| Formula | Space group | Functional | Remark | Result |
|---|---|---|---|---|
| InGaAlN3 | Cc, #9 | SevenNet-0+D3(BJ) (machine-learned potential) | without LO-TO splitting | highest zone-center phonon 695 cm-1 |
| KSrMnO3 | Cmce | DFT-r2SCAN | - | magnetic moment 0.00 μB/atom |
| Ge2As2Te5 | P-3m1 | rev-vdW-DF2 | - | electron effective mass 0.08 m_e |
| ReSTe | F-43m | DFT-PBE | doubtful: the gap is so narrow that the bands may be crossed or inverted | computed band gap 0.09 eV |